According to r2SCAN+rVV10, Fm-3m LiF(100) on Fm-3m CsF(100) has an ideal work of separation (W_sep) of 0.270 J/m^2, a minimum atom–atom distance between film and substrate of 1.87 angstrom and an interface dipole of 0.778 eV. At the r2SCAN+rVV10 level, P63mc ZnO(10-10) on P63/mmc GaS(0001) shows an ideal work of separation (W_sep) of 0.415 J/m^2, a minimum atom–atom distance between film and substrate of 3.05 angstrom and an interface dipole of 0.451 eV. At the r2SCAN+rVV10 level, the LiI(100)/SrCaSn(001) interface shows an ideal work of separation (W_sep) of 0.540 J/m^2, a minimum atom–atom distance between film and substrate of 2.68 angstrom and an interface dipole of -0.343 eV. According to r2SCAN+rVV10, the NaCl(100)/AcOBr(001) interface has an ideal work of separation (W_sep) of 0.165 J/m^2, a minimum atom–atom distance between film and substrate of 3.25 angstrom and an interface dipole of -0.251 eV. At the r2SCAN+rVV10 level, the AgCu₂PS₄(010)/Te(101̄0) interface shows an ideal work of separation (W_sep) of 0.337 J/m^2, a minimum atom–atom distance between film and substrate of 2.56 angstrom and an interface dipole of 0.488 eV. According to r2SCAN+rVV10, the Nb₄AlC₃(0001)/AlN(0001)A interface (remark: this method failed a lab check: work of separation) has an ideal work of separation (W_sep) of 4.01 J/m^2. According to r2SCAN+rVV10, Fm-3m LiI(100) on F-43m AlSb(110) has an ideal work of separation (W_sep) of 0.321 J/m^2, a minimum atom–atom distance between film and substrate of 2.73 angstrom and an interface dipole of -1.51 eV. According to r2SCAN+rVV10, the TiC(100)/MoP₂(010) interface has an ideal work of separation (W_sep) of 1.67 J/m^2, a minimum atom–atom distance between film and substrate of 1.77 angstrom and a ΔΦ (film relative to the substrate) of -0.346 eV. At the r2SCAN+rVV10 level, Fd-3m La2Hf2O7(110) on Fm-3m PbSe(110) shows an ideal work of separation (W_sep) of 0.433 J/m^2, a minimum atom–atom distance between film and substrate of 2.33 angstrom and an interface dipole of -0.487 eV. At the r2SCAN+rVV10 level, Ir(111) deposited on CaSnO₃(001) (remark: this method failed a lab check: a work of adhesion's change between two substrates) shows a separation work of 1.83 J/m^2, a metal–substrate work of adhesion W_a (not exceeding 2σ_metal) of 1.83 J/m^2 and a contact angle (CA) of 112 deg. According to r2SCAN+rVV10, Pnma YScO3(100) on F-43m GaP(110) has an ideal work of separation (W_sep) of 1.39 J/m^2, a minimum atom–atom distance between film and substrate of 1.93 angstrom and an interface dipole of -1.34 eV. According to r2SCAN+rVV10, I41/a CaWO4(001) on Fm-3m LiCl(100) has an ideal work of separation (W_sep) of 0.718 J/m^2, a minimum atom–atom distance between film and substrate of 2.00 angstrom and an interface dipole of -0.0489 eV.